Relaxed structures from a DFT study of an Al vacancy near the interface of pseudomorphic Al0.25Ga0.75N on GaN(0001)

They can include metastable forms and reference structures, such as a clean host or a free molecule. Learned potentials proposed many of the starting structures, and made any amorphous part.

A periodic cell (Al19Ga140N160, charge -1, net moment 2 μB), relaxed in r2SCAN:
319
Lattice="12.7344 0 0 0 11.0283 0 0 0 25.7721" pbc="T T T"
N -0.001 1.84 0.709
N 3.182 1.838 0.663
N 6.366 1.84 0.71
N 9.55 1.838 0.666
N 1.589 4.594 0.709
N 4.776 4.594 0.709
N 7.956 4.594 0.711
N 11.143 4.594 0.711
N 3.182 7.354 0.71
N 6.366 7.352 0.666
N 9.55 7.354 0.711
N 12.733 7.352 0.665
N 1.592 10.108 0.709
N 4.772 10.108 0.71
N 7.959 10.108 0.712
N 11.139 10.108 0.711
Ga 1.596 0.922 1.336
Ga 4.769 0.922 1.336
Ga 7.962 0.922 1.338
Ga 11.136 0.922 1.337
Ga -0.001 3.676 1.348
Ga 3.182 3.67 1.336
Ga 6.365 3.676 1.349
Ga 9.55 3.67 1.337
Ga 1.585 6.436 1.336
Ga 4.779 6.436 1.337
Ga 7.953 6.436 1.338
Ga 11.146 6.436 1.338
Ga -0.001 9.184 1.337
Ga 3.182 9.19 1.348
Ga 6.365 9.184 1.337
Ga 9.55 9.19 1.35
N 1.592 0.92 3.289
N 4.772 0.92 3.29
N 7.96 0.92 3.291
N 11.139 0.92 3.291
N 3.182 3.674 3.289
N 6.366 3.676 3.298
N 9.55 3.674 3.291
N 12.733 3.676 3.297
N 1.588 6.434 3.289
N 4.776 6.434 3.29
N 7.956 6.434 3.292
N 11.143 6.434 3.291
N 3.182 9.19 3.297
N 6.366 9.188 3.291
N 9.55 9.19 3.299
N 12.733 9.188 3.29
Ga -0.001 1.837 3.933
Ga 3.182 1.838 3.935
Ga 6.365 1.837 3.933
Ga 9.55 1.838 3.936
Ga 1.592 4.595 3.932
Ga 4.773 4.595 3.932
Ga 7.959 4.595 3.933
Ga 11.141 4.595 3.933
Ga -0.001 7.352 3.936
Ga 3.182 7.351 3.932
Ga 6.366 7.352 3.936
Ga 9.55 7.351 3.934
Ga 1.59 10.11 3.933
Ga 4.775 10.11 3.933
Ga 7.957 10.109 3.933
Ga 11.143 10.109 3.933
N -0.001 1.837 5.883
N 3.183 1.837 5.883
N 6.366 1.837 5.884
N 9.55 1.838 5.886
N 1.591 4.595 5.882
N 4.774 4.595 5.882
N 7.959 4.596 5.884
N 11.141 4.595 5.884
N -0.001 7.351 5.886
N 3.182 7.35 5.881
N 6.366 7.352 5.886
N 9.55 7.352 5.886
N 1.59 10.109 5.883
N 4.775 10.109 5.884
N 7.958 10.109 5.885
N 11.142 10.109 5.884
Ga 1.591 0.918 6.529
Ga 4.773 0.919 6.529
Ga 7.958 0.919 6.527
Ga 11.143 0.918 6.529
Ga 0 3.675 6.527
Ga 3.182 3.675 6.529
Ga 6.366 3.677 6.526
Ga 9.55 3.676 6.529
Ga 1.592 6.431 6.529
Ga 4.773 6.432 6.528
Ga 7.958 6.433 6.529
Ga 11.142 6.432 6.529
Ga -0.001 9.19 6.529
Ga 3.182 9.188 6.527
Ga 6.366 9.19 6.528
Ga 9.55 9.191 6.53
N 1.591 0.918 8.474
N 4.772 0.919 8.478
N 7.959 0.918 8.476
N 11.142 0.918 8.476
N -0.001 3.675 8.475
N 3.183 3.675 8.474
N 6.368 3.678 8.474
N 9.55 3.676 8.477
N 1.591 6.432 8.475
N 4.774 6.433 8.475
N 7.959 6.433 8.478
N 11.142 6.432 8.478
N 3.182 9.186 8.474
N 6.367 9.19 8.476
N 9.55 9.191 8.482
N 12.732 9.189 8.476
Ga 0.002 1.836 9.127
Ga 3.177 1.84 9.131
Ga 6.366 1.839 9.116
Ga 9.552 1.837 9.121
Ga 1.593 4.593 9.127
Ga 4.772 4.594 9.125
Ga 7.959 4.595 9.122
Ga 11.144 4.594 9.124
Ga 3.182 7.348 9.126
Ga 0.002 7.351 9.123
Ga 6.364 7.351 9.121
Ga 9.551 7.351 9.123
Ga 1.59 10.11 9.126
Ga 4.772 10.107 9.117
Ga 7.956 10.111 9.123
Ga 11.146 10.111 9.126
N -0.001 1.838 11.065
N 3.178 1.839 11.073
N 6.368 1.841 11.062
N 9.55 1.839 11.067
N 1.591 4.591 11.065
N 4.779 4.595 11.062
N 7.963 4.598 11.073
N 11.139 4.596 11.074
N -0.001 7.349 11.067
N 3.183 7.341 11.075
N 6.367 7.354 11.067
N 9.551 7.353 11.075
N 1.591 10.102 11.063
N 4.773 10.104 11.063
N 7.954 10.114 11.076
N 11.146 10.112 11.076
Ga 4.755 0.928 11.694
Ga 7.956 0.926 11.715
Ga 11.15 0.925 11.725
Ga 0.006 3.671 11.708
Ga 6.362 3.68 11.703
Ga 9.552 3.674 11.716
Ga 1.588 6.421 11.726
Ga 4.775 6.425 11.725
Ga 7.956 6.437 11.714
Ga 11.146 6.433 11.716
Ga 0.006 9.189 11.726
Ga 3.176 9.186 11.704
Ga 6.36 9.191 11.716
Ga 9.552 9.195 11.706
Ga 1.598 0.918 11.772
Ga 3.185 3.666 11.772
N 1.463 0.824 13.641
N 4.977 0.801 13.596
N 3.201 3.828 13.642
N 7.998 0.946 13.675
N 11.082 0.942 13.677
N 9.548 3.644 13.676
N 6.377 3.693 13.651
N 12.728 3.675 13.653
N 11.161 6.44 13.676
N 1.538 6.465 13.679
N 4.829 6.485 13.677
N 7.934 6.455 13.674
N 12.702 9.12 13.677
N 3.173 9.174 13.652
N 6.378 9.151 13.675
N 9.544 9.193 13.653
Ga 0.025 1.828 14.281
Al 9.551 1.845 14.278
Ga 6.386 1.876 14.303
Ga 1.61 4.574 14.281
Ga 4.765 4.603 14.284
Ga 7.963 4.603 14.289
Ga 11.148 4.587 14.288
Ga 3.176 7.335 14.279
Al 12.72 7.342 14.278
Al 6.377 7.357 14.278
Ga 9.553 7.357 14.287
Ga 1.575 10.108 14.281
Ga 4.753 10.068 14.301
Ga 7.957 10.12 14.285
Ga 11.146 10.118 14.28
N 9.546 1.843 16.177
N 12.723 7.347 16.178
N 3.181 7.385 16.248
N 6.374 7.356 16.177
N 9.549 7.39 16.25
N 7.988 10.097 16.249
N 11.106 10.094 16.247
N 6.376 1.882 16.254
N 12.719 1.877 16.252
N 1.549 4.585 16.252
N 4.819 4.592 16.254
N 7.929 4.58 16.251
N 11.17 4.576 16.252
N 1.613 10.071 16.253
N 4.743 10.078 16.253
N 3.185 1.836 16.43
Ga 1.561 0.899 16.818
Ga 4.801 0.902 16.838
Ga 11.132 0.924 16.843
Al 0 3.674 16.842
Ga 3.183 3.71 16.82
Al 6.365 3.685 16.849
Ga 9.55 3.672 16.85
Ga 1.579 6.438 16.842
Ga 4.782 6.444 16.845
Ga 7.954 6.438 16.85
Ga 11.144 6.433 16.849
Al 3.174 9.185 16.845
Ga 6.372 9.181 16.85
Al 9.55 9.193 16.841
Ga 12.725 9.177 16.844
Ga 7.97 0.925 16.85
N 6.368 3.678 18.744
N 12.73 3.677 18.741
N 3.182 9.189 18.742
N 9.547 9.19 18.738
N 1.612 0.931 18.808
N 4.753 0.931 18.814
N 7.992 0.939 18.811
N 11.104 0.938 18.809
N 9.548 3.638 18.812
N 3.183 3.651 18.809
N 1.555 6.456 18.809
N 4.809 6.457 18.81
N 7.925 6.453 18.812
N 11.171 6.451 18.812
N 12.727 9.15 18.81
N 6.368 9.152 18.811
Al 3.18 1.839 19.38
Ga 6.369 1.846 19.411
Al 9.55 1.839 19.41
Ga 12.73 1.844 19.404
Ga 1.583 4.594 19.404
Ga 4.779 4.596 19.406
Ga 7.953 4.593 19.411
Ga 11.147 4.591 19.409
Ga 3.181 7.358 19.407
Al 6.367 7.353 19.41
Ga 9.549 7.36 19.409
Al 12.731 7.352 19.408
Ga 1.592 10.104 19.404
Ga 4.768 10.102 19.41
Ga 7.963 10.107 19.41
Ga 11.134 10.107 19.407
N 3.182 1.838 21.285
N 9.549 1.839 21.302
N 6.366 7.353 21.302
N 12.732 7.352 21.3
N 6.367 1.877 21.372
N 12.731 1.876 21.369
N 1.556 4.577 21.369
N 4.808 4.577 21.37
N 7.925 4.577 21.372
N 11.173 4.577 21.371
N 3.182 7.39 21.37
N 9.549 7.391 21.371
N 1.622 10.089 21.369
N 4.741 10.089 21.371
N 7.99 10.091 21.371
N 11.107 10.09 21.37
Ga 1.598 0.924 21.962
Ga 4.764 0.924 21.964
Ga 7.964 0.923 21.972
Ga 11.135 0.923 21.97
Ga 3.182 3.667 21.962
Al 6.365 3.677 21.972
Ga 9.549 3.669 21.972
Al 12.733 3.676 21.97
Ga 1.583 6.436 21.969
Ga 4.78 6.437 21.97
Ga 7.951 6.438 21.972
Ga 11.147 6.437 21.971
Al 3.181 9.19 21.97
Ga 6.365 9.183 21.971
Al 9.549 9.191 21.973
Ga 12.732 9.183 21.969
N 1.626 0.94 23.924
N 4.738 0.939 23.925
N 7.992 0.939 23.93
N 11.106 0.939 23.929
N 3.182 3.635 23.924
N 9.549 3.636 23.93
N 6.366 3.676 23.866
N 12.732 3.676 23.864
N 1.555 6.453 23.928
N 4.809 6.454 23.929
N 7.923 6.454 23.93
N 11.176 6.454 23.929
N 12.732 9.15 23.928
N 3.182 9.19 23.865
N 6.366 9.15 23.93
N 9.549 9.19 23.866
Ga -0.001 1.842 24.528
Al 3.182 1.838 24.536
Ga 6.365 1.842 24.529
Al 9.55 1.838 24.54
Ga 1.587 4.592 24.527
Ga 4.777 4.593 24.528
Ga 7.954 4.593 24.531
Ga 11.145 4.593 24.53
Ga 3.182 7.356 24.529
Al 6.365 7.352 24.54
Ga 9.549 7.357 24.531
Al 12.733 7.352 24.539
Ga 1.594 10.108 24.528
Ga 4.769 10.108 24.529
Ga 7.961 10.107 24.531
Ga 11.137 10.107 24.53

A periodic cell (Al19Ga140N160, charge +2, net moment 1 μB), relaxed in r2SCAN:
319
Lattice="12.7344 0 0 0 11.0283 0 0 0 25.7721" pbc="T T T"
N 3.181 1.837 0.671
N 6.363 1.838 0.714
N 9.548 1.835 0.669
N 12.733 1.838 0.717
N 1.589 4.592 0.719
N 4.774 4.591 0.715
N 7.954 4.591 0.714
N 11.143 4.591 0.718
N -0.001 7.35 0.674
N 3.181 7.352 0.716
N 6.364 7.35 0.668
N 9.549 7.352 0.717
N 1.592 10.107 0.716
N 4.771 10.107 0.714
N 7.958 10.106 0.713
N 11.139 10.106 0.716
Ga 1.595 0.92 1.341
Ga 4.768 0.92 1.34
Ga 7.962 0.92 1.336
Ga 11.135 0.92 1.339
Ga 3.182 3.668 1.343
Ga 9.549 3.667 1.337
Ga 1.585 6.434 1.343
Ga 4.779 6.434 1.339
Ga 7.952 6.434 1.336
Ga 11.146 6.434 1.34
Ga 3.182 9.189 1.349
Ga 6.365 9.183 1.336
Ga 12.733 9.183 1.34
Ga 6.365 3.674 1.35
Ga 12.733 3.674 1.354
Ga 9.549 9.189 1.35
N 1.6 0.921 3.301
N 4.778 0.92 3.299
N 7.968 0.921 3.294
N 11.148 0.92 3.297
N 0.007 3.677 3.31
N 3.188 3.675 3.304
N 6.371 3.678 3.305
N 9.558 3.674 3.296
N 1.595 6.434 3.304
N 4.781 6.434 3.299
N 7.964 6.435 3.294
N 11.151 6.435 3.299
N 0.006 9.19 3.298
N 3.188 9.191 3.303
N 6.373 9.189 3.294
N 9.558 9.192 3.304
Ga 0.005 1.837 3.929
Ga 3.19 1.839 3.935
Ga 6.376 1.836 3.923
Ga 9.559 1.838 3.93
Ga 1.598 4.596 3.935
Ga 4.78 4.597 3.929
Ga 7.968 4.597 3.923
Ga 11.148 4.598 3.929
Ga 0.005 7.356 3.934
Ga 3.189 7.354 3.928
Ga 6.375 7.354 3.926
Ga 9.558 7.353 3.927
Ga 1.597 10.11 3.929
Ga 4.782 10.108 3.926
Ga 7.966 10.11 3.925
Ga 11.151 10.111 3.932
N 0.014 1.84 5.893
N 3.197 1.842 5.903
N 6.385 1.839 5.883
N 9.57 1.84 5.891
N 1.605 4.598 5.907
N 4.786 4.599 5.9
N 7.976 4.599 5.883
N 11.157 4.6 5.892
N 0.012 7.361 5.897
N 3.194 7.36 5.892
N 6.382 7.355 5.885
N 9.566 7.356 5.888
N 1.603 10.114 5.891
N 4.787 10.108 5.887
N 7.975 10.111 5.884
N 11.159 10.114 5.896
Ga 1.6 0.918 6.515
Ga 4.798 0.916 6.505
Ga 7.979 0.919 6.511
Ga 11.159 0.922 6.525
Ga 0.006 3.673 6.516
Ga 3.198 3.678 6.519
Ga 6.39 3.676 6.5
Ga 9.566 3.678 6.513
Ga 1.603 6.445 6.513
Ga 4.79 6.447 6.505
Ga 7.975 6.437 6.511
Ga 11.155 6.439 6.519
Ga 0.016 9.199 6.528
Ga 3.193 9.199 6.522
Ga 6.385 9.194 6.511
Ga 9.566 9.194 6.517
N 1.609 0.921 8.485
N 4.808 0.914 8.468
N 7.988 0.922 8.47
N 11.174 0.927 8.493
N 0.011 3.671 8.493
N 3.204 3.679 8.525
N 6.399 3.679 8.467
N 9.573 3.68 8.476
N 1.606 6.449 8.485
N 7.981 6.438 8.474
N 11.165 6.442 8.484
N 4.794 6.454 8.474
N 0.028 9.206 8.499
N 3.192 9.202 8.492
N 6.392 9.196 8.47
N 9.575 9.197 8.481
Ga 4.832 4.623 9.045
Ga 0.029 1.832 9.133
Ga 3.216 1.796 9.067
Ga 6.4 1.835 9.096
Ga 9.575 1.841 9.104
Ga 1.58 4.619 9.06
Ga 7.99 4.604 9.097
Ga 11.152 4.606 9.105
Ga 0.012 7.371 9.113
Ga 3.201 7.367 9.106
Ga 6.398 7.366 9.098
Ga 9.569 7.36 9.106
Ga 1.611 10.127 9.142
Ga 4.803 10.104 9.107
Ga 7.981 10.116 9.105
Ga 11.162 10.116 9.117
N 6.408 1.844 11.042
N 0.059 1.834 11.122
N 3.24 1.826 11.072
N 9.59 1.842 11.062
N 1.603 4.609 11.086
N 4.819 4.618 11.064
N 7.989 4.603 11.062
N 11.165 4.61 11.072
N 0.027 7.374 11.082
N 3.2 7.359 11.077
N 6.393 7.353 11.058
N 9.572 7.357 11.07
N 4.801 10.101 11.051
N 7.982 10.115 11.064
N 11.172 10.117 11.081
N 1.624 10.169 11.135
Ga 3.22 3.674 11.284
Ga 7.992 0.922 11.703
Ga 11.168 0.921 11.711
Ga -0.001 3.676 11.687
Ga 6.412 3.661 11.662
Ga 9.573 3.674 11.689
Ga 7.982 6.438 11.697
Ga 1.611 6.459 11.697
Ga 4.802 6.463 11.679
Ga 11.161 6.451 11.702
Ga 0.03 9.219 11.723
Ga 3.216 9.209 11.704
Ga 6.393 9.197 11.7
Ga 9.571 9.198 11.694
Ga 4.847 0.901 11.752
Ga 1.676 0.978 11.794
N 4.922 0.831 13.612
N 6.397 3.655 13.615
N 12.706 3.673 13.641
N 9.575 9.192 13.644
N 8.047 0.936 13.657
N 11.143 0.937 13.676
N 9.568 3.631 13.657
N 1.577 6.443 13.671
N 4.812 6.45 13.655
N 7.946 6.433 13.666
N 11.191 6.467 13.669
N 6.408 9.119 13.654
N 0.049 9.203 13.689
N 3.201 9.178 13.653
N 1.73 1.066 13.906
Ga 6.373 1.788 14.258
Al 9.566 1.829 14.277
Ga 8.01 4.587 14.284
Ga 11.097 4.623 14.295
Ga 3.196 7.361 14.307
Al 6.413 7.369 14.272
Ga 9.556 7.365 14.288
Al 12.727 7.399 14.281
Ga 4.813 10.114 14.256
Ga 7.972 10.114 14.27
Ga 11.152 10.113 14.301
Ga 12.685 1.865 14.352
Ga 1.326 4.711 14.394
Ga 5.083 4.733 14.374
Ga 1.661 10.112 14.355
N 2.644 2.015 14.543
N 2.955 1.815 15.931
N 9.52 1.833 16.168
N 6.333 1.865 16.217
N 4.772 4.547 16.218
N 7.902 4.563 16.232
N 11.147 4.575 16.242
N 6.348 7.327 16.16
N 12.719 7.341 16.166
N 3.169 7.372 16.248
N 9.534 7.379 16.24
N 4.721 10.059 16.219
N 7.971 10.081 16.23
N 12.665 1.874 16.279
N 1.514 4.581 16.257
N 1.598 10.057 16.283
N 11.093 10.082 16.25
Ga 4.739 0.888 16.731
Ga 7.935 0.906 16.845
Ga 3.13 3.644 16.793
Ga 6.355 9.174 16.844
Al 9.527 9.181 16.849
Ga 1.484 0.869 16.872
Ga 11.076 0.904 16.879
Al 6.362 3.638 16.855
Ga 9.524 3.655 16.864
Al 12.674 3.661 16.891
Ga 4.763 6.447 16.874
Ga 7.941 6.425 16.857
Ga 11.125 6.434 16.864
Ga 1.566 6.463 16.887
Al 3.174 9.177 16.864
Ga 12.698 9.163 16.875
N 4.686 0.94 18.709
N 3.155 3.612 18.736
N 6.342 3.669 18.724
N 3.162 9.173 18.741
N 9.528 9.181 18.734
N 1.592 0.928 18.794
N 7.96 0.929 18.794
N 11.077 0.926 18.819
N 9.527 3.63 18.807
N 12.706 3.67 18.754
N 1.54 6.442 18.815
N 4.787 6.435 18.803
N 7.906 6.442 18.801
N 11.156 6.445 18.808
N 6.343 9.143 18.793
N 12.71 9.139 18.816
Al 3.154 1.824 19.395
Ga 6.326 1.828 19.387
Al 9.517 1.829 19.422
Ga 12.699 1.835 19.432
Ga 1.565 4.577 19.416
Ga 4.755 4.572 19.405
Ga 7.93 4.585 19.422
Ga 11.117 4.589 19.434
Al 6.35 7.345 19.415
Al 12.71 7.342 19.431
Ga 3.167 7.35 19.433
Ga 9.529 7.353 19.422
Ga 1.576 10.088 19.424
Ga 4.746 10.107 19.392
Ga 7.942 10.097 19.415
Ga 11.109 10.093 19.43
N 3.165 1.832 21.276
N 9.529 1.832 21.302
N 6.339 1.865 21.341
N 6.349 7.345 21.295
N 12.719 7.343 21.308
N 4.725 10.091 21.345
N 12.716 1.868 21.373
N 1.547 4.565 21.36
N 4.784 4.564 21.351
N 7.905 4.568 21.366
N 11.157 4.57 21.376
N 3.169 7.382 21.373
N 9.534 7.382 21.37
N 1.608 10.084 21.368
N 7.974 10.083 21.363
N 11.092 10.082 21.375
Ga 1.583 0.917 21.979
Ga 4.749 0.917 21.973
Ga 7.941 0.916 21.973
Ga 11.114 0.915 21.985
Ga 3.167 3.656 21.98
Al 6.346 3.664 21.968
Ga 9.53 3.661 21.985
Al 12.718 3.669 21.982
Ga 1.571 6.428 21.985
Ga 4.768 6.426 21.979
Ga 7.935 6.43 21.981
Ga 11.131 6.431 21.989
Al 3.171 9.187 21.976
Ga 6.348 9.178 21.972
Al 9.532 9.183 21.983
Ga 12.718 9.175 21.986
N 1.618 0.936 23.928
N 4.728 0.935 23.923
N 7.98 0.936 23.925
N 11.097 0.935 23.933
N 3.173 3.629 23.928
N 9.539 3.632 23.933
N 6.354 3.669 23.858
N 12.726 3.672 23.869
N 1.548 6.446 23.933
N 4.801 6.445 23.928
N 7.913 6.448 23.93
N 11.167 6.449 23.936
N 6.354 9.146 23.924
N 12.726 9.146 23.934
N 3.175 9.186 23.864
N 9.539 9.186 23.869
Al 3.175 1.833 24.547
Ga 6.356 1.838 24.535
Al 9.539 1.833 24.544
Ga 12.725 1.838 24.538
Ga 1.579 4.587 24.541
Ga 4.77 4.586 24.537
Ga 7.942 4.587 24.535
Ga 11.137 4.588 24.54
Al 6.357 7.348 24.543
Al 12.726 7.348 24.549
Ga 3.176 7.352 24.536
Ga 9.54 7.353 24.539
Ga 1.588 10.103 24.537
Ga 4.762 10.103 24.535
Ga 7.951 10.103 24.534
Ga 11.129 10.102 24.539

A periodic cell (Al19Ga140N160, charge +2, net moment 1 μB), relaxed in r2SCAN:
319
Lattice="12.7344 0 0 0 11.0283 0 0 0 25.7721" pbc="T T T"
N 0 1.84 0.714
N 3.183 1.838 0.67
N 6.367 1.839 0.714
N 9.551 1.838 0.67
N 1.59 4.594 0.714
N 4.776 4.594 0.714
N 7.957 4.594 0.714
N 11.144 4.594 0.714
N 0 7.352 0.67
N 3.183 7.354 0.715
N 6.367 7.352 0.67
N 9.55 7.354 0.714
N 1.593 10.108 0.714
N 4.773 10.108 0.714
N 7.96 10.108 0.714
N 11.14 10.108 0.714
Ga 1.598 0.922 1.337
Ga 4.771 0.921 1.337
Ga 7.965 0.921 1.336
Ga 11.139 0.921 1.336
Ga 0.001 3.676 1.348
Ga 3.185 3.669 1.337
Ga 6.368 3.675 1.348
Ga 9.552 3.67 1.335
Ga 1.587 6.435 1.336
Ga 4.782 6.435 1.336
Ga 7.955 6.436 1.336
Ga 11.149 6.436 1.336
Ga 0.001 9.184 1.336
Ga 3.185 9.19 1.348
Ga 6.368 9.184 1.336
Ga 9.552 9.19 1.347
N 1.592 0.92 3.293
N 4.771 0.92 3.293
N 7.959 0.92 3.292
N 11.139 0.92 3.292
N 3.181 3.673 3.293
N 6.365 3.676 3.3
N 9.549 3.674 3.291
N 12.732 3.676 3.3
N 1.588 6.434 3.292
N 4.775 6.434 3.292
N 7.955 6.434 3.292
N 11.142 6.435 3.292
N 3.181 9.19 3.3
N 6.365 9.188 3.292
N 9.549 9.19 3.299
N 12.732 9.188 3.292
Ga 3.179 1.838 3.934
Ga 6.363 1.837 3.93
Ga 9.547 1.839 3.932
Ga 12.73 1.837 3.93
Ga 1.589 4.596 3.93
Ga 4.77 4.596 3.93
Ga 7.956 4.596 3.929
Ga 11.137 4.596 3.928
Ga 3.179 7.351 3.928
Ga 6.364 7.352 3.932
Ga 9.546 7.351 3.93
Ga 12.73 7.352 3.932
Ga 1.586 10.11 3.93
Ga 4.773 10.11 3.93
Ga 7.954 10.11 3.929
Ga 11.139 10.11 3.929
N 3.183 1.837 5.887
N 6.366 1.837 5.884
N 9.55 1.838 5.883
N 12.733 1.837 5.884
N 1.591 4.595 5.884
N 4.773 4.595 5.884
N 7.959 4.596 5.881
N 11.14 4.596 5.881
N 3.183 7.35 5.881
N 6.367 7.351 5.884
N 9.55 7.352 5.883
N 12.733 7.351 5.884
N 1.59 10.109 5.884
N 4.775 10.109 5.884
N 7.958 10.108 5.882
N 11.141 10.109 5.882
Ga 1.591 0.918 6.52
Ga 4.777 0.918 6.52
Ga 7.961 0.917 6.519
Ga 11.142 0.917 6.519
Ga 3.184 3.676 6.521
Ga 6.37 3.676 6.517
Ga 9.551 3.676 6.521
Ga 12.733 3.677 6.517
Ga 1.592 6.434 6.52
Ga 4.776 6.434 6.52
Ga 7.961 6.432 6.522
Ga 11.142 6.432 6.522
Ga 3.184 9.188 6.517
Ga 6.37 9.189 6.52
Ga 9.551 9.189 6.522
Ga 12.733 9.189 6.52
N 1.589 0.918 8.477
N 4.774 0.918 8.477
N 7.96 0.917 8.471
N 11.139 0.917 8.471
N 3.182 3.676 8.478
N 6.369 3.678 8.47
N 9.549 3.676 8.473
N 12.729 3.678 8.47
N 1.59 6.435 8.472
N 4.774 6.434 8.472
N 7.959 6.433 8.474
N 11.14 6.433 8.474
N 3.182 9.185 8.47
N 6.369 9.188 8.471
N 9.549 9.19 8.476
N 12.73 9.188 8.471
Ga 3.181 1.836 9.098
Ga 6.372 1.84 9.101
Ga 9.548 1.839 9.108
Ga 12.725 1.84 9.101
Ga 1.584 4.598 9.102
Ga 4.779 4.598 9.102
Ga 7.96 4.597 9.113
Ga 11.137 4.597 9.113
Ga 3.181 7.348 9.112
Ga 6.367 7.351 9.109
Ga 9.548 7.352 9.114
Ga 12.73 7.351 9.109
Ga 1.587 10.101 9.101
Ga 4.775 10.101 9.101
Ga 7.957 10.11 9.113
Ga 11.14 10.11 9.113
N 3.182 1.836 11.079
N 6.373 1.841 11.054
N 9.549 1.84 11.06
N 12.726 1.841 11.054
N 1.585 4.597 11.057
N 4.779 4.597 11.057
N 7.961 4.597 11.068
N 11.138 4.597 11.068
N 3.182 7.345 11.07
N 6.368 7.351 11.061
N 9.549 7.351 11.068
N 12.731 7.35 11.061
N 1.59 10.1 11.055
N 4.775 10.1 11.055
N 7.955 10.112 11.068
N 11.144 10.112 11.068
Ga 1.584 0.915 11.657
Ga 4.78 0.914 11.658
Ga 7.962 0.92 11.703
Ga 11.137 0.92 11.703
Ga 3.182 3.678 11.661
Ga 6.37 3.677 11.691
Ga 9.55 3.675 11.706
Ga 12.729 3.677 11.691
Ga 1.585 6.434 11.704
Ga 4.779 6.434 11.704
Ga 7.959 6.434 11.707
Ga 11.14 6.434 11.707
Ga 3.183 9.185 11.691
Ga 6.369 9.185 11.703
Ga 9.55 9.191 11.697
Ga 12.731 9.185 11.703
N 1.362 0.787 13.578
N 5.001 0.788 13.578
N 6.375 3.68 13.644
N 12.723 3.68 13.644
N 3.182 3.925 13.585
N 3.182 9.179 13.644
N 9.549 9.19 13.644
N 8.004 0.935 13.664
N 11.093 0.935 13.664
N 9.549 3.641 13.668
N 7.932 6.45 13.667
N 11.167 6.45 13.667
N 1.55 6.463 13.667
N 4.814 6.464 13.667
N 6.38 9.143 13.665
N 12.72 9.143 13.665
Al 9.549 1.845 14.279
Ga 6.419 1.87 14.314
Ga 12.678 1.869 14.314
Ga 1.534 4.62 14.316
Ga 4.83 4.621 14.315
Ga 7.971 4.603 14.292
Ga 11.127 4.602 14.292
Ga 3.182 7.339 14.292
Al 6.382 7.349 14.279
Al 12.717 7.348 14.279
Ga 9.549 7.356 14.29
Ga 1.591 10.045 14.314
Ga 4.774 10.046 14.314
Ga 7.963 10.109 14.289
Ga 11.135 10.109 14.289
N 9.55 1.841 16.17
N 7.927 4.577 16.246
N 11.171 4.577 16.246
N 3.182 7.387 16.246
N 6.371 7.351 16.17
N 9.55 7.388 16.244
N 12.729 7.351 16.17
N 7.989 10.093 16.244
N 11.109 10.093 16.244
N 6.376 1.879 16.252
N 12.723 1.879 16.252
N 1.55 4.584 16.254
N 4.814 4.585 16.253
N 1.619 10.08 16.252
N 4.745 10.08 16.252
N 3.182 1.841 16.446
Al 9.549 9.189 16.849
Ga 1.547 0.895 16.863
Ga 4.818 0.894 16.863
Ga 7.976 0.919 16.861
Ga 11.123 0.919 16.861
Ga 3.182 3.728 16.868
Al 6.373 3.68 16.865
Ga 9.549 3.67 16.859
Al 12.726 3.68 16.865
Ga 1.578 6.45 16.862
Ga 4.786 6.45 16.862
Ga 7.956 6.436 16.858
Ga 11.143 6.436 16.858
Al 3.182 9.185 16.864
Ga 6.379 9.175 16.861
Ga 12.72 9.175 16.861
N 6.367 3.677 18.748
N 12.732 3.677 18.748
N 3.182 9.189 18.747
N 9.549 9.191 18.739
N 1.614 0.933 18.817
N 4.75 0.933 18.817
N 7.992 0.938 18.811
N 11.106 0.938 18.811
N 9.549 3.638 18.811
N 3.182 3.651 18.821
N 1.556 6.455 18.812
N 4.808 6.455 18.812
N 7.925 6.452 18.81
N 11.173 6.452 18.81
N 6.368 9.151 18.811
N 12.73 9.151 18.811
Al 3.182 1.839 19.407
Ga 6.374 1.848 19.425
Al 9.549 1.84 19.419
Ga 12.725 1.848 19.425
Ga 1.577 4.598 19.426
Ga 4.787 4.598 19.426
Ga 7.955 4.594 19.421
Ga 11.143 4.594 19.421
Ga 3.182 7.357 19.423
Al 6.369 7.352 19.419
Ga 9.549 7.36 19.418
Al 12.73 7.352 19.419
Ga 1.594 10.098 19.424
Ga 4.771 10.098 19.424
Ga 7.966 10.106 19.419
Ga 11.133 10.105 19.419
N 3.183 1.838 21.297
N 9.55 1.838 21.305
N 6.366 7.352 21.305
N 12.733 7.352 21.305
N 6.367 1.876 21.376
N 12.733 1.876 21.376
N 1.557 4.577 21.377
N 4.808 4.577 21.377
N 7.926 4.577 21.375
N 11.173 4.577 21.375
N 3.182 7.39 21.376
N 9.55 7.391 21.373
N 1.623 10.09 21.376
N 4.742 10.09 21.376
N 7.991 10.091 21.374
N 11.108 10.091 21.374
Ga 1.598 0.923 21.976
Ga 4.767 0.923 21.976
Ga 7.965 0.922 21.978
Ga 11.134 0.922 21.979
Ga 3.182 3.668 21.976
Al 6.367 3.677 21.979
Ga 9.55 3.669 21.978
Al 12.732 3.677 21.979
Ga 1.583 6.438 21.98
Ga 4.781 6.438 21.98
Ga 7.952 6.438 21.977
Ga 11.147 6.438 21.977
Al 3.182 9.19 21.979
Ga 6.368 9.182 21.978
Al 9.55 9.19 21.977
Ga 12.731 9.182 21.978
N 1.625 0.94 23.932
N 4.738 0.939 23.933
N 7.992 0.939 23.934
N 11.106 0.939 23.934
N 3.182 3.636 23.933
N 9.549 3.636 23.935
N 6.365 3.676 23.872
N 12.732 3.676 23.872
N 1.555 6.453 23.935
N 4.808 6.453 23.935
N 7.923 6.453 23.934
N 11.175 6.454 23.934
N 3.182 9.19 23.872
N 6.365 9.15 23.934
N 9.549 9.19 23.871
N 12.732 9.15 23.934
Al 3.182 1.838 24.541
Ga 6.365 1.842 24.531
Al 9.549 1.838 24.541
Ga 12.732 1.842 24.531
Ga 1.586 4.593 24.532
Ga 4.777 4.593 24.532
Ga 7.954 4.594 24.532
Ga 11.144 4.593 24.532
Ga 3.181 7.356 24.533
Al 6.365 7.352 24.541
Ga 9.549 7.356 24.531
Al 12.732 7.352 24.541
Ga 1.593 10.108 24.531
Ga 4.77 10.108 24.531
Ga 7.961 10.107 24.532
Ga 11.137 10.107 24.532
